compound	space group	method	magnitude of the I quadrupole coupling constant [MHz]	max. NQR freq. (I) [MHz]
AmI2·2H2O	C2/c	DFT-r2SCAN	169	45.2